MACE-MPA-0 (machine-learned potential) gives Sn2Si3Ge5 [C2] a compression modulus of 61 GPa.
PET-OMat-S (machine-learned potential) predicts that Ge3C [P3m1] has a compression modulus of 82 GPa.
MACE-MPA-0 (machine-learned potential) gives MnFe2Co [P4mm] a compression modulus of 158 GPa.
MACE-MPA-0 (machine-learned potential) predicts that In2AlAs2Sb [P3m1, #156] has a compression modulus of 50 GPa.
SevenNet-0 (machine-learned potential) predicts that CdMg5Se6 [P3m1] has a compression modulus of 46 GPa.
EAM (force field) predicts that FeCo4 [I4/mmm, #139] has a compression modulus of 163 GPa.
LDA gives SnGe3S6Se2 [R-3m] a compression modulus of 52 GPa.
PBE+D3(BJ) predicts that ordered Sn0.25Si0.25Ge0.5SSe [Pm, #6] has a compression modulus of 39 GPa.